## Cu2Ga2Te3S in Fmm2, No. 42
r²SCAN with independent particles and HSE06's gap results
polarization anisotropy of the absorption onset: 0.22 eV
electronic contribution to the relative permittivity at the independent-particle level: 9.97
theoretical maximum solar cell efficiency for a film 30 nm thick: 5.9 %
optical absorption coefficient α at 589 nm: 11.76 per μm